Computed values

Task: estimate the PBEsol on rescaled r2SCAN geometries result for an extra H atom in amorphous Ti35Al15N50 (in one cell, at the most stable site, with nearby atoms Al 1.72, Al 1.87, Ti 2.24 Å away, without zero-point energy) (remark: not checked against measurements; a learned potential made the glass).
Answer: incorporation energy per atom at the most stable site (H$_2$ gas reference) -0.70 eV

Task: estimate the ωB97M-V//ωB97X-D3(BJ) result for gaseous ZnMe(NiPr2) (name: (diisopropylamido)(methyl)zinc).
Answer: E(cation, optimized) − E(cation, neutral geometry) -0.23 eV

Task: estimate the CCSD(T)//ωB97X-D3(BJ) result for the gas-phase electron-impact dissociative ionization InBr$_2$I + e⁻ → Br⁺ + InBrI + 2e⁻ (remark: not checked against measurements).
Answer: 0 K thermochemical limit for the reaction 14.80 eV

Q: What does HISS give for the Cl-decorated Ge dangling-bond defect (two Ge-Ge back bonds, one Ge-O back bond) close to the Ge(001)-HfO$_2$ interface (at a depth of 0.3 Å in Ge, measured from interface 2 between its lower (001) face and HfO$_2$) (remark: one site in one model; shallow levels aren't counted; a lower structure may be missing)?
A: The stable defect charge state q from VBM to CBM of Ge is 0.00 e.

Task: estimate the CCSD(T)//ωB97X-D3(BJ) result for the gas-phase dissociative electron attachment e⁻ + SiOBr2 → SiOBr⁻ + Br (remark: not checked against measurements).
Answer: 0 K thermochemical limit for the reaction 0.23 eV

Task: estimate the LC-ωPBE-D3(BJ)/SMD//B3LYP-D4 result for the aqueous oxidation of the Ge-Ge bond of Ge(GeH3)(OH)2-GeH3 (a cluster model of germanium) by peracetic acid (3 further explicit waters, etchant at 1 mol/L, multistep oxidation) (remark: this method missed its lab check).
Answer: Gibbs energy change ΔG for forming the prereaction complex from the separated reactants at 25 °C 14.9 kJ/mol, free energy of activation from the separated reactants to the first transition state at 25 °C (Ge–O bond formation with 2 hydrogen transfers) 74.2 kJ/mol, ΔG(INT) vs. separated reactants (adduct, 25 °C) 71.8 kJ/mol, Gibbs energy at 25 °C of the 2nd TS (forming bond Ge–O, breaking bonds Ge–Ge and O–O) minus that of the separated reactants 136.3 kJ/mol and ΔG of the product complex vs. separated reactants (25 °C) -369.3 kJ/mol

Q: What does optB88-vdW//r2SCAN+rVV10 give for the reaction MoF6 → MoF5* + F* on wz-CoO(0001) with 5.7 bridging OH nm⁻², as a model of the native oxide on cobalt (cell footprint 1.40 nm²) (remark: r2SCAN+rVV10 missed its lab check on barriers; a higher saddle may lie on the way; a lower path may exist; includes a rearrangement of the surface; other bonds change too; the saddle may be that of another motion; this method nearly closes the oxide's gap)?
A: The surface reaction barrier starting from the adsorbed state is 0.31 eV.

Q: What does r2SCAN-D4//ωB97X-D3(BJ) give for the gas-phase ligand redistribution reaction Si(CH$_3$)$_3$(N(CH$_3$)$_2$) + BH$_3$ → SiH(CH$_3$)$_2$(N(CH$_3$)$_2$) + BH$_2$CH$_3$ (remark: not checked against measurements)?
A: The molar reaction enthalpy Δ$_r$H at T = 298 K is -11.8 kJ/mol.